{"formula": "OH-terminated amorphous HfO2 (6.7 OH nm⁻²)", "case": "reaction O-[C3H9Si]* + LaCp3 → O-La(C5H5)2* + [C3H9Si]C5H5 (LaCp3 = tris(cyclopentadienyl)lanthanum) at a full inhibitor layer of (dimethylamino)trimethylsilane (bound by SiMe3(NMe2) + H* → SiC3H9* + C2H7N; 2.5 per nm²), surface cell area 1.19 nm²", "xc": "optB88-vdW//r2SCAN+rVV10", "remark": "not checked against measurements; one patch of a glass that a learned potential made", "ΔE‡ relative to the separated reactants [eV]": 1.66, "activation barrier from the adsorbed state [eV]": 3.03, "E(adsorbed products) − E(separated reactants) [eV]": 0.09, "ΔE, separated reactants → separated products [eV]": 0.30}